Mn on Ga's site next to Si on Ga's site in wurtzite GaN (P63mc) (charge 0, spin 5/2, about Cs symmetry, nucleus: Ga with 4 N at 1.91 to 1.97 Å, 3.19 Å from the atom with the most spin, mean of 2 alike) was studied in r2SCAN on HSE06 geometries, where its ⁶⁹Ga quadrupole coupling constant equals -10.7 MHz and its site spin magnetisation (Voronoi-cell integration) equals 0.009 electrons.